DFT results

Calculations on a Ga atom (bonded to 4 O; 2.93 Å from the defect) at interstitial H (charge -1; as a hydroxyl; nearest metals Zn at 2.6 Å, In at 2.8 Å, Ga at 2.9 Å, Ga at 2.9 Å and In at 3.1 Å) in amorphous InGaZnO4 of low density (5.53 g/cm³) with HSE06 on r2SCAN geometries (remark: such values missed their lab check; a learned potential made the glass; it may ionize in a larger cell; metals trap two of the electrons, and in HSE06 such forms are almost never as stable as charge +1) yield a gallium-71 quadrupolar coupling C_Q of -25.7 MHz.

With r2SCAN+rVV10, we obtain for one Kr atom in a-SiO2 after densification (at rest in the lowest-energy site of one cell, centered 2.42 Å from the nearest atom of the pristine glass, shortest contact Kr–O 2.82 Å) (remark: the glass is a bond-switching model) a Bader atomic charge Q(Kr) of 0.02 e, a maximum atomic displacement of the glass of 0.41 Å and an energy cost of deforming the glass of 0.28 eV.